At the optB86b-vdW level, a (010)-cut slab of As1 Ge1 Y2 (thickness ≈ 11 Å, indices referred to the ordered cell) shows an E$_{vac}$ − E$_{F}$ of 4.08 eV. At the HSE06 level, Al4 Ba1 S6 Se1 in P1 (dopants far apart) shows a theoretical largest eigenvalue gap in the neighborhood of the Fermi level of 3.968 eV and a theoretical occupied-unoccupied gap of 3.968 eV. At the PBEsol level, La4 Ni1 Pt3 in Pmm2 shows a density of states N(E) averaged over approximately E$_{F}$ ± 0.4 eV of 0.737 states/eV per atom. According to HSE06, I5 In1 Pb2 in Fmmm has an a-axis length of 12.68 Å, a unit cell dimension b of 12.69 Å and a cell parameter along the c axis of 15.52 Å. According to HISS, a (101) slab of Br2 Cl4 K2 Mn1 in I4/mmm (5.7-Å-thick slab) has a CBM depth below vacuum of 5.82 eV. At the HISS level, a (100) slab of Fe1 Ni1 Pt2 in I$\bar{4}$m2 (9.3-Å-thick slab) shows a theoretical electronic band gap of 0.00 eV. At the HSE06 level, a (110) slab of Al1 Mg3 Zn1 in C2/m (16.7-Å-thick slab) (remark: doubtful: it includes the strain energy of another functional's geometry) shows a surface energy of 0.68 J/m². According to r2SCAN, a (110)-cut slab of Hf3 N1 Si1 (thickness ≈ 10 Å, indices referred to the ordered cell) has a theoretical electronic band gap of 0.00 eV. According to HSE06, a W-for-Hf substitution ($\mathrm{W_{Hf}}$) in Hf2 Si2 Ta1 Zr1 in Fmm2 (sublattice concentration 1/12) has a density of states N(E) averaged over approximately E$_{F}$ ± 0.4 eV of 0.354 states/eV per atom. At the MS0 level, a neutral Se vacancy ($\mathrm{V_{Se}}$) (site 1 of 7) in S1 Se7 Zn8 in P3m1 (relative to the pure elements, supercell of 48 atoms) (remark: doubtful: it includes the strain energy of another functional's geometry) shows a defect formation energy of 3.79 eV. According to PBEsol, a (110) slab of Co1 Fe3 Pt4 in P4/mmm (7.6-Å-thick slab) has a surface energy of 2.56 J/m². According to r2SCAN, a (100) slab of Cr1 Mo4 V8 in C2/m (8.5-Å-thick slab) has a density of states N(E) averaged over approximately E$_{F}$ ± 0.2 eV of 0.975 states/eV per atom. At the MS0 level, the (110) surface of ScMoO4F in C2/m (10.5 Å film) shows a valence band maximum below the vacuum level of 8.93 eV. According to r2SCAN, a neutral Ta vacancy ($\mathrm{V_{Ta}}$) (site 2 of 2) in Mo1 P3 Ta1 W1 in Pmm2 (supercell size: 48 atoms) has an average nearest-neighbor outward relaxation at the defect site of -0.073 Å and a largest displacement magnitude among host-lattice atoms of 0.088 Å. At the PBEsol level, a neutral Zr vacancy ($\mathrm{V_{Zr}}$) in Hf3 N4 Zr1 in R3m (relative to the pure elements, supercell of 32 atoms) shows a defect formation energy of 3.65 eV. According to HSE06, a C-for-N substitution ($\mathrm{C_{N}}$) in Ga1 N2 Ti3 in P6$_{3}$/mmc (sublattice concentration 1/16) has a density of states N(E) averaged over approximately E$_{F}$ ± 0.4 eV of 0.377 states/eV per atom. According to SOGGA, a neutral Ru vacancy (next to 8 Ru and 4 W) in W2Ru5Ir in I4/mmm (32-atom cell) has a density of states N(E) averaged over approximately E$_{F}$ ± 0.4 eV of 0.821 states/eV per atom. According to BEEF-vdW, a (010) slab of Nb3 Ru1 Ta2 in Cmmm (6.8-Å-thick slab) has a density of states N(E) averaged over approximately E$_{F}$ ± 0.2 eV of 1.167 states/eV per atom. At the HSE06 level, a (11$\bar{2}$0) slab of Ga2 La1 Mg1 Ni2 in P$\bar{3}$m1 (6.3-Å-thick slab) shows an E$_{vac}$ − E$_{F}$ of 3.85 eV. At the HSE12 level, Au5 Sc1 in C2/m shows a density of states N(E) averaged over approximately E$_{F}$ ± 0.2 eV of 0.282 states/eV per atom. According to MACE-MPA-0 (machine-learned potential), a Hf-for-Zr substitution ($\mathrm{Hf_{Zr}}$) in Ni2 Si2 Zr1 in P4/nmm (sublattice concentration 1/8) has a substitution energy of 0.32 eV. At the r2SCAN level, a neutral Ge vacancy ($\mathrm{Vac_{Ge}}$) in Ge2 N1 Sc2 V2 in I4/mmm (relative to the pure elements, supercell of 35 atoms) shows a defect formation energy of 1.99 eV. At the LDA level, a (0001) slab of Au (9.8-Å-thick slab) shows a density of states N(E) averaged over approximately E$_{F}$ ± 0.2 eV of 0.307 states/eV per atom. At the EV93 level, a W-for-Fe substitution ($\mathrm{W_{Fe}}$) in Fe1 La2 Li1 O6 in R$\bar{3}$ (sublattice concentration 1/4) (remark: not the ground state) shows a total spin moment m$_{s}$ of the cell of 7.991 μ_B and a highest spin moment of any atom of 2.190 μ_B.